First-principles data

r2SCAN gives a 2D sheet of W2Mo2S5Se3 (+3.6% in-plane uniaxial strain perpendicular to the shortest lattice vector) an in-plane strain perpendicular to the loading direction of -0.753 %.
r2SCAN predicts that a 2D sheet of Sb2OS2 (+2.4% in-plane uniaxial strain perpendicular to the shortest lattice vector) has an in-plane strain perpendicular to the loading direction of -0.341 %.
PBE gives a 2D sheet of WMoSe4 (tungsten molybdenum selenide) (+1.5% in-plane uniaxial strain perpendicular to the shortest lattice vector) an in-plane strain perpendicular to the loading direction of -0.293 %.
PBEsol predicts that a 2D sheet of MoVS4 (molybdenum vanadium sulfide) (-0.8% in-plane uniaxial strain perpendicular to the shortest lattice vector) has an in-plane strain perpendicular to the loading direction of 0.203 %.
PBE gives a 2D sheet of HfPt2SSe5 (-2% uniaxial strain along the shortest lattice vector) an in-plane strain perpendicular to the loading direction of 0.514 %.
rev-vdW-DF2 gives a sheet of SnGeSeTe (-0.8% uniaxial strain along a shortest lattice vector) an in-plane strain perpendicular to the loading direction of 0.956 %.
PBEsol gives a 2D sheet of In2GaSe3 (indium gallium selenide) (-1% uniaxial strain along the shortest lattice vector) an in-plane strain perpendicular to the loading direction of 0.278 %.
PBEsol gives a 2D sheet of Bi2Sb2SeTe5 (+3% uniaxial strain along the shortest lattice vector) an in-plane strain perpendicular to the loading direction of -0.794 %.
PBEsol predicts that a 2D sheet of W3S4Se2 (+3% uniaxial strain along the shortest lattice vector) has an in-plane strain perpendicular to the loading direction of -0.624 %.
r2SCAN predicts that a 2D sheet of Ga4SeS3 (-1.6% in-plane uniaxial strain perpendicular to the shortest lattice vector) has an in-plane strain perpendicular to the loading direction of 0.435 %.
PBEsol gives a 2D sheet of WSeTe (-1% in-plane uniaxial strain perpendicular to the shortest lattice vector) an in-plane strain perpendicular to the loading direction of 0.168 %.
PBE gives a 2D sheet of Hf3S4Se2 (+1% in-plane uniaxial strain perpendicular to the shortest lattice vector) an in-plane strain perpendicular to the loading direction of -0.178 %.
PBE gives a 2D sheet of WReS3Se (-3% in-plane uniaxial strain perpendicular to the shortest lattice vector) an in-plane strain perpendicular to the loading direction of 3.759 %.
PBEsol predicts that a sheet of TiZr2S6 (+1.2% uniaxial strain in its plane, at right angles to a shortest lattice vector) has an in-plane strain perpendicular to the loading direction of -0.207 %.
PBEsol predicts that a 2D sheet of Sn2Pt2S4Te3Se (+1.5% uniaxial strain along the shortest lattice vector) has an in-plane strain perpendicular to the loading direction of -0.353 %.
PBEsol gives a 2D sheet of Ti2Sn2S7Se (+1.6% uniaxial strain along the shortest lattice vector) an in-plane strain perpendicular to the loading direction of -0.669 %.
PBEsol gives a 2D sheet of Mo2SeTe3 (+0.5% in-plane uniaxial strain perpendicular to the shortest lattice vector) an in-plane strain perpendicular to the loading direction of -0.100 %.
PBEsol predicts that a 2D sheet of ZrSnSe4 (zirconium tin selenide) (+2.4% in-plane uniaxial strain perpendicular to the shortest lattice vector) has an in-plane strain perpendicular to the loading direction of -0.430 %.
PBE predicts that a 2D sheet of SnGeS2TeSe (+2% in-plane uniaxial strain perpendicular to the shortest lattice vector) has an in-plane strain perpendicular to the loading direction of -0.606 %.
PBEsol predicts that a sheet of WMoS4 (+1.5% uniaxial strain in its plane, at right angles to a shortest lattice vector) has an in-plane strain perpendicular to the loading direction of -0.307 %.
PBEsol gives a 2D sheet of ReMoS4 (rhenium molybdenum sulfide) (-0.8% in-plane uniaxial strain perpendicular to the shortest lattice vector) an in-plane strain perpendicular to the loading direction of 0.136 %.
PBE predicts that a 2D sheet of ZrPtS4 (zirconium platinum sulfide) (+0.8% uniaxial strain along the shortest lattice vector) has an in-plane strain perpendicular to the loading direction of -0.161 %.
PBEsol predicts that a 2D sheet of GeSe (+0.8% uniaxial strain along the shortest lattice vector) has an in-plane strain perpendicular to the loading direction of -0.556 %.
PBE predicts that a sheet of BiIn2SbTe6 (+1% uniaxial strain along a shortest lattice vector) has an in-plane strain perpendicular to the loading direction of -0.472 %.
PBEsol gives a 2D sheet of MoReTe4 (molybdenum rhenium telluride) (+1.6% uniaxial strain along the shortest lattice vector) an in-plane strain perpendicular to the loading direction of -0.632 %.
r2SCAN gives a sheet of SnGeS2Se2 (-1% uniaxial strain along a shortest lattice vector) an in-plane strain perpendicular to the loading direction of 0.258 %.
PBE predicts that a 2D sheet of HfSnSeS3 (-1.6% in-plane uniaxial strain perpendicular to the shortest lattice vector) has an in-plane strain perpendicular to the loading direction of 0.300 %.
PBE predicts that a 2D sheet of FeTaSe4 (iron tantalum selenide) (+1.2% uniaxial strain along the shortest lattice vector) has an in-plane strain perpendicular to the loading direction of -0.323 %.
LDA gives a 2D sheet of NiSnO2Cl2 (+0.75% uniaxial strain along the shortest lattice vector) (remark: doubtful) an in-plane strain perpendicular to the loading direction of -0.113 %.
PBEsol predicts that a 2D sheet of In8Te2Se5S (+3% in-plane uniaxial strain perpendicular to the shortest lattice vector) has an in-plane strain perpendicular to the loading direction of -0.751 %.
PBE gives a 2D sheet of W2S3Se (+1% uniaxial strain along the shortest lattice vector) an in-plane strain perpendicular to the loading direction of -0.212 %.
PBEsol predicts that a 2D sheet of TaMoS4 (tantalum molybdenum sulfide) (+0.5% in-plane uniaxial strain perpendicular to the shortest lattice vector) has an in-plane strain perpendicular to the loading direction of -0.128 %.